Sc2SnN (space group R-3m) by PBEsol -> bulk modulus 116 GPa
SrCaSCl₂ (space group No. 10) by PET-OMat-S+D3(BJ) (machine-learned potential) -> bulk modulus 25 GPa